Simulation summary

* free-standing (0001) film of 12 cation layers cut from layered hexagonal (P63/mmc) AlN, Miller indices referred to a 3.3 × 3.3 × 4.1 Å cell, clean surface: r²SCAN+rVV10 (remark: not checked against measurements; the k-mesh can miss a band edge) ionisation potential averaged over the two faces 5.22 eV, average electron affinity (EA) of the top and bottom surfaces 1.51 eV, computed VBM–CBM gap (counting any surface states) 3.71 eV